Calculated properties

Ga3AsP2O12 (C2), biaxially strained by -0.8% in the (100) plane | r2SCAN | calculated Eg^dir: 4.738 eV
PbSnO3 (C2/m) | MACE-MPA-0 (machine-learned potential) | ΔHf: -1.55 eV atom⁻¹